When the Ti(CH3)2Cl2* + H* -> Ti(CH3)Cl2* + CH4* step on the Al-terminated Al3Ti(110) slab is calculated with rev-vdW-DF2, the breaking Ti-C bond distance at the TS is 2.33 angstrom, the C-H bond length in the transition state (forming bond) is 1.53 angstrom, the rigid-slab imaginary frequency at the first-order saddle point, given as a positive number is 848 cm-1, the net Bader charge of the adsorbate at the transition state is -1.64 e and the zero-point energy correction to the forward activation energy is 0.00 eV. When O_i in a melt-quenched a-InGaZnO4 model, dT/dt = -3 K/ps during the quench (at a site where it rests at charge 0 as a peroxide ion, with O bonded to Ga at 1.89 Å, In at 2.19 Å, and O bonded to Zn at 1.96 Å, In at 2.25 Å, Ga at 2.33 Å, Fermi level at the conduction band minimum, against ½O2) is calculated with DD-PBE0 (remark: a learned potential made the glass; not checked against measurements, and a related check on crystals missed; one site in one model), the defect formation energy E^f[X^q] for q = 0 is 1.01 eV and the defect formation energy E^f[X^q] for q = -2 is -2.16 eV. When cubic ruthenium zinc antimonide (Ru9Zn7Sb8) (space group Fm-3m) (after r2SCAN structural relaxation) is calculated with r2SCAN meta-GGA, the G/A (ballistic) across (001) is 0.195 ×10¹⁵ S/m², the G/A (ballistic) across (110) is 0.191 ×10¹⁵ S/m² and the G/A (ballistic) across (111) is 0.195 ×10¹⁵ S/m². When the band of the scissor of SiH2 bonded to Ge and Si (one mode per cell) at the reacting site before the step SiH2* → SiH* + H* (bridging neighbouring atoms of two dimers in one row (Si and Ge)) on (001)-oriented silicon (2×1 surface, bare apart from the active site) (slab model with a cell area of 2.4 nm²) is calculated with rev-vdW-DF2 (remark: not checked against measurements), the I_IR per cell (E ⊥ surface) is 44 km/mol. We ran r2SCAN meta-GGA on interstitial F in a TiN(001)/m-HfO2(010)/TiN(001) stack with an excess of 3.7 O per nm² (interface #1, 2.6 Å from the electrode's outermost atomic layer, 9.4×10¹³/cm²) (remark: one site in one model; includes a wider rearrangement of the stack; not checked against measurements) and found that its defect formation energy for electrons exchanged with the electrode Fermi level, with respect to F2 molecules is -3.30 eV. When the B–Ag pair (neutral atoms, isolated) (in the lowest electronic state located) is calculated with scalar-relativistic r²SCAN, the energy gap between the two lowest electronic configurations found at 0.25 Å is 0.41 eV, the energy gap between the two lowest electronic configurations found at 0.3 Å is 0.86 eV, the energy gap between the two lowest electronic configurations found at 0.6 Å is 0.27 eV, the energy gap between the two lowest electronic configurations found at 0.7 Å is 0.53 eV, the energy gap between the two lowest electronic configurations found at 0.8 Å is 0.49 eV and the energy gap between the two lowest electronic configurations found at 0.9 Å is 0.43 eV. We ran transition-state theory on r²SCAN+rVV10 on the reaction S-S + HF → S-F + H-S of one molecule with one S-S bond in vitreous GeS2 (at one 2.06 Å bond picked for a low transition state, with the attacked S bonded to 2 S, and the leaving S to 1 S and 1 Ge at an angle of 96° to the bond) (remark: not checked against measurements; a learned potential made the glass; other bonds change too; may be several orders of magnitude too high; no tunnelling or back reaction) and found that its log10 of the first-order rate constant in s⁻¹ at 25 °C for a molecule adjacent to the bond is -24.3 and its lg r at 25 °C (reaction frequency r per bond in s⁻¹, gas uptake equilibrated at 1 bar) is -25.0. When an adlayer of dmbd on Ru(10-15) (1.35 nm² cell, dmbd: 2,3-dimethylbutadiene) is calculated with optB88-vdW//rev-vdW-DF2 (remark: not checked against measurements; a forced packing, past saturation), the ΔE_ads per adsorbate (mean, 3.7 nm^-2, negative = exothermic) is -1.35 eV. When cubic cobalt silicide (CoSi2) (space group Fm-3m) (fluorite lattice, [111] tensile loading under constant 4 GPa hydrostatic confinement, all other strains free to relax, stress and strain as increments from the hydrostatic preload) is calculated with r2SCAN meta-GGA, the volume strain ε_V in tension at ε = 1% is 0.4 %, the volume strain ε_V in tension at ε = 2.5% is 1.0 %, the volume strain ε_V in tension at ε = 5% is 2.0 %, the volume strain ε_V in tension at ε = 7.5% is 2.7 % and the volume strain ε_V in tension at ε = 8.8% is 3.0 %. When an O atom (bonded to 1 In and 3 Zn; 3.09 Å from the defect) at an O vacancy holding one H (charge +1; as H on metal; the missing O was bonded to 1 Ga and 3 Zn; nearest metals Zn at 1.7 Å, Zn at 1.9 Å, Zn at 2.2 Å, Ga at 2.9 Å and Zn at 2.9 Å) in amorphous 1:3:6 indium-gallium-zinc oxide is calculated with LAK on r²SCAN geometries (remark: such values missed their lab check; a learned potential made the glass; the sign means little, as η is near 1), the C_Q(¹⁷O) is -1.72 MHz. When MoH(CO)⁻ formation from gaseous MoH(CO)2 by electron-induced dipolar dissociation with loss of CO⁺ is calculated with CCSD(T)//ωB97X-D3(BJ) (remark: not checked against measurements; some of this molecule's thresholds have a large triples correction; a ground state's spin is unsure), the thermodynamic threshold energy at 0 K is 14.63 eV. We ran HSE06 on r²SCAN geometries on an O atom (bonded to 2 In and 1 Ga; 3.92 Å from the defect) at an O vacancy (charge +2; the missing O was bonded to 4 In; nearest metals In at 2.2 Å, In at 2.5 Å, In at 2.6 Å, In at 2.6 Å and In at 3.7 Å) in amorphous 10:1:1 indium-gallium-zinc oxide (remark: such values missed their lab check; a learned potential made the glass) and found that its C_Q(¹⁷O) is 2.79 MHz. When the reaction MoOCl2* → MoOCl* + Cl* on Mo(110) is calculated with rev-vdW-DF2 (remark: this method missed its lab check), the reaction barrier measured from the adsorbed reactant is 0.12 eV. When oxygen vacancy (V_O) in amorphous indium gallium oxide with In:Ga = 1:5 (average over sites) is calculated with DD-PBE0 + transition-state theory with r²SCAN prefactors (remark: a learned potential made the glass; not checked against measurements; only 12 of 32 sites gave a value; in r2SCAN it would probably ionise first at most sites; a larger cell would probably lower r2SCAN's barrier at most sites), the log10 of the vacancy jump rate in Hz at 100 °C, lowest-barrier jump, charge state 0 is -15.0, the log10 of the vacancy jump rate in Hz at 250 °C, lowest-barrier jump, charge state 0 is -6.6 and the log10 of the vacancy jump rate in Hz at 400 °C, lowest-barrier jump, charge state 0 is -1.9. We ran r²SCAN on r²SCAN+rVV10 geometries on an O atom (in ClMoO2; bonded to Mo; accepting an H bond from O; one of 2 alike) of the adsorbed product of the step O-H* + MoO2Cl2 → O-MoO2Cl* + HCl on 4H-SiC(0001):OH (all top Si atoms singly terminated) (areal coverage of 1.02 per square nanometer) (remark: an idealized termination; the product may have lower forms; less sure, as electrons probably drifted into a level that the hole pulls down) and found that its q_Bader(O) with the core hole (hole charge included) is -0.52 e and its gain in QTAIM electron population of the adsorbate due to the core hole (exaggerates the charge transfer) is 0.32. We ran HSE06-D3(BJ)//r²SCAN+rVV10 on the etch step NF3(g) → F (on 1 Ge) + NF2 (on 1 Ge) (NF3 breaking its N-F bond) on dimer-reconstructed clean (100) surface of germanium, p(2×2) with buckled dimers (in-plane supercell area: 1.28 nm2) (remark: not checked against measurements) and found that its activation barrier relative to the adsorbed state is 0.38 eV, its transition-state energy vs. reactants at infinite separation is 0.18 eV, its backward reaction barrier is 3.22 eV and its effective barrier, defined as the largest rise from any state to a later state is 0.38 eV. When F at the Rh(111)/β-Si3N4(0001) coincidence interface (substituting on the most compressed Rh site, one solute atom per 1.56 nm², matched at 25:3 surface cells, rotated by 30°, Si3N4 strained by 2% and 2%) is calculated with r2SCAN meta-GGA (remark: not checked against measurements; an idealized interface, with no sites tried inside the Si3N4; the solute relaxes over 1 Å off that site), the impurity segregation energy with respect to the substitutional position in bulk Rh (negative = attractive) is -1.96 eV. We ran rev-vdW-DF2//r²SCAN+rVV10 on pyridine adsorbed on hydroxylated rutile SnO2(110), with 4.7 terminal OH and 4.7 bridging OH per nm² (adsorbed as the whole molecule, 0.78 per square nanometre) (remark: not checked against measurements; depends on the slab's thickness) and found that its E_slab+ads − E_slab − E_ads,free is -0.68 eV. We ran ωB97M-V//r²SCAN+rVV10 on the etch reaction ZnO(s) + 2 HCl(g) + 2 PEt3(g) → ZnCl2(PEt3)2(g) + H2O(g) of crystalline ZnO (space group P63mc) (remark: only r2SCAN+rVV10 has a lab check's verdict) and found that its overall reaction energy, normalized per atom removed is -2.25 eV. We ran harmonic transition-state theory on r²SCAN+rVV10//rev-vdW-DF2 on *H2O + *I → *HI + *OH on the mixed Al/Ir-terminated IrAl(110) surface (remark: the same calculation in rev-vdW-DF2 missed its lab check on barriers; the saddle is mainly another motion than the bond's breaking) and found that its log10 of the forward rate constant in s⁻¹ at 200 °C, per site at unit coverages is -0.9, its log10 of the forward rate constant in s⁻¹ at 300 °C, per site at unit coverages is 1.4, its log10 of the forward rate constant in s⁻¹ at 400 °C, per site at unit coverages is 3.0 and its log10 k_b (s⁻¹ per site, unit coverages) at 300 °C is 11.6. We ran ωB97M-V//ωB97X-D3(BJ) on the gas-phase reaction MoOCl4 + cyclo[OSiH2OSiH2] → MoO(OSiH2OSiH2Cl)Cl3 (second reactant: a molecular model of a siloxane ring of two Si; surface modeled: silica) (remark: not checked against measurements) and found that its ΔH‡ (298 K, singlet path, vs. separated reactants) is -28.8 kJ/mol. When BCl2⁻ formation from gaseous BCl2(OH2) by electron-induced dipolar dissociation with loss of H2O⁺ is calculated with r²SCAN-D4//ωB97X-D3(BJ) (remark: not checked against measurements), the thermodynamic threshold energy at 0 K is 11.63 eV. When the reaction C6H11* + H2 → C6H12 + H* at a full inhibitor layer of 3-hexyne (bound by hexyne + H* → C6H11*; 2.8 per nm²) on Cu2O(100) with 5.6 bridging OH/nm² (model of native copper oxide) (1.43 nm² periodic slab model) is calculated with optB88-vdW//r²SCAN+rVV10 (remark: r2SCAN+rVV10 missed its lab check on layers' densities and losses), the energy of the separated products relative to the separated reactants is 0.04 eV. We ran PBE0-D3(BJ)//ωB97X-D3(BJ) on the gas-phase dissociative electron attachment e⁻ + TaMeCl → TaMe + Cl⁻ (remark: not checked against measurements; a ground state's spin is unsure) and found that its thermodynamic threshold energy at 0 K is 1.47 eV. When an O atom (bonded to 1 Ga and 2 Zn; to 1 Ga and 3 Zn without the defect; 3.48 Å from the defect) at an O vacancy (charge +2; the missing O was bonded to 1 Ga and 2 Zn; nearest metals Zn at 2.5 Å, Zn at 2.5 Å, Ga at 2.9 Å, Ga at 3.1 Å and Ga at 3.4 Å) in amorphous gallium-zinc oxide (1:2 Ga:Zn) is calculated with LAK on r²SCAN geometries (remark: such values missed their lab check; a learned potential made the glass; includes a lasting rearrangement of the glass), the C_Q(¹⁷O) is 3.11 MHz. We ran r²SCAN with HSE06 band edges on a Pb dopant on an Y site (Pb_Y) in bixbyite Y2O3 (at the 8a Wyckoff position with 6 O nearest neighbours, average distance 2.28 Å) (remark: such peaks were too low in GaN; this method missed its lab check on levels) and found that its E_em (radiative e⁻ capture, initial charge +1) is 1.65 eV. We ran PBE0-D3(BJ)//ωB97X-D3(BJ) on the loss of CO from RhCl(CO)2 to give RhCl(CO) in the gas phase (remark: not checked against measurements; a ground state's spin is unsure) and found that its bond cleavage energy at 0 K is 1.93 eV. When an O atom (bonded to 2 In and 2 Zn; 3.94 Å from the defect) at interstitial H (charge -1; as H on metal; nearest metals In at 1.8 Å, Zn at 2.3 Å, Zn at 2.6 Å, Zn at 2.7 Å and In at 3.2 Å) in amorphous indium-zinc oxide (1:1 In:Zn) is calculated with LAK on r²SCAN geometries (remark: such values missed their lab check; a learned potential made the glass; usually not the lowest form at this charge), the C_Q(¹⁷O) is -1.16 MHz. When an As dopant on an O site (As_O) in cubic Sc2O3 is calculated with r²SCAN with HSE06 band edges (remark: a further charge may be stable; this method missed its lab check), the most positive thermodynamically stable charge state is 5 e and the lowest stable charge state is -1 e. We ran r2SCAN meta-GGA on Zn-substituted GaAs (F-43m, 3.12% Zn occupancy on the Ga site, 6.9×10²⁰ cm⁻³) (periodically doped with neutral impurities, r2SCAN cell parameters from before doping) (remark: not checked against measurements) and found that its calculated lattice-strain contribution to the doping-induced band gap change is 0.009 eV. When a Si atom (bonded to 2 O at 1.63 to 1.77 Å with an angle of 102°; 3.3 Å from the defect's centre; 2.5 Å into the amorphous SiO2 from the interface) at interstitial Hf (charge +2; 1.0 Å into the amorphous SiO2 from the interface) in a stack of m-HfO2(001)/a-SiO2 heterostructure is calculated with HSE06 ΔSCF (remark: atoms' shifts narrowly missed their lab check; one small model of the interface; includes a wider rearrangement of the stack; atoms move off their sites; the frozen core made Si's shifts 12% too large in test molecules), the Si 2p core-level shift relative to the same atom in the defect-free structure is -0.42 eV. We ran one-shot HSE06 on r²SCAN+rVV10 orbitals and geometries on a free-standing (110) film of 16 cation layers cut from polar orthorhombic (Pca21) HfO2 (polar axis c, bare) (remark: not checked against measurements; the k-mesh can miss a band edge) and found that its χ (bulk CBM, two-surface average) is 0.72 eV.